Computed values

Within r2SCAN+rVV10, a neutral Cu monovacancy in K2CuVSe4 (Fddd, No. 70) is found to have a net moment change per monovacancy (ΔM_vac) of 0.00 μ_B.
Within HSE, CsLa2PaO6 (P-3m1, No. 164) is found to have a volume per atom of 17.0 Å^3/atom.
Mg4CdTe5 (I-4m2, No. 119) was studied in HSE06+D3, where its volume per atom equals 32.3 Å^3/atom.
Within r2SCAN+rVV10, a (101)-oriented tellurium chloropentafluoride surface (P1, No. 1) is found to have an E_surf of 0.13 J m⁻².
Ba5W4O15 (P-3m1, No. 164) was studied in r²SCAN, where its volume per atom equals 13.8 Å^3/atom.
Sc2Te (P4/nmm, No. 129) was studied in r²SCAN, where its volume per atom equals 22.8 Å^3/atom.
Sc2O (P4_2/mnm, No. 136) was studied in r²SCAN, where its calculated band gap equals 0.00 eV.
B1 scandium monosulphide (compare: structure) was studied in PBEsol against the same structure relaxed again, where its PBEsol energy above the lower-energy polymorph reported for this attempt equals 19 meV atom⁻¹.
Ti7S8 (Amm2) was studied in GGA-PBEsol, where its formation energy from the elements equals -1.54 eV per atom.
a (20-1)-oriented Ca4SiTe2 surface (Cc, No. 9) was studied in r²SCAN (remark: may be polar), where its E_surf equals 0.65 J m⁻².
a (0001)-oriented ZrTiRh6 surface (P6_3/mmc, No. 194) was studied in RPA, on RPBE's structures, where its RPA adsorption energy of CO equals -1.80 eV.
Within r2SCAN+rVV10, BaMo2O5F4 (P2_1, No. 4) is found to have a crystal density of 4.86 g/cm3, an energy above the lowest-energy combination of other phases of 37 meV atom⁻¹ and a cohesive energy Ec of 5.42 eV per atom.
Within r²SCAN, Cu3HgSe4 (P-43m, No. 215) is found to have a G of 11 GPa and a tensile modulus of 32 GPa.
a (100)-oriented Cs2CaSnBr6 surface (P2_1/c, No. 14) (alternative termination) was studied in r2SCAN+rVV10, where its E_surf equals 0.21 J m⁻².
KMn4O8 (I4/m) was studied in GGA-PBEsol, where its calculated band gap equals 0.00 eV.
Within GGA-PBEsol, TaNb2AuC2S (R3m, No. 160) is found to have a calculated band gap of 0.00 eV.
RuSi2 (Cmce, No. 64) was studied in HSE, where its calculated min. direct gap equals 1.14 eV and its calculated band gap with SOC equals 1.15 eV.
Within r2SCAN+rVV10, Ga2AlS4 (P6_3/mmc, No. 194) is found to have a crystal density of 3.43 g/cm3, an energy above the lowest-energy combination of other phases of 18 meV atom⁻¹ and a cohesive energy Ec of 4.11 eV per atom.
Hg2Pd2O7 (Fd-3m, No. 227) was studied in r²SCAN, where its formation energy from the elements equals -0.35 eV per atom.
RaHfN2 (Pna2_1, No. 33) was studied in r²SCAN, where its G equals 31 GPa and its tensile modulus equals 82 GPa.
Cd4S7 (R3, No. 146) was studied in G0W0 with spin-orbit coupling, where its calculated band gap equals 2.41 eV.
Sb2TeSe2 (Pnma, No. 62) was studied in HSE06+D3, where its calculated min. direct gap equals 0.98 eV, its calculated band gap with SOC equals 0.83 eV, its crystal density equals 6.45 g/cm3 and its energy above the lowest-energy combination of other phases equals 22 meV atom⁻¹.
Ti4NbC4N (I4/m, No. 87) was studied in r²SCAN, where its incompressibility equals 280 GPa.
rhombohedral perovskite lanthanum gallium oxide was studied in r2SCAN+U, where its magnetic moment equals 0.00 μ_B/atom.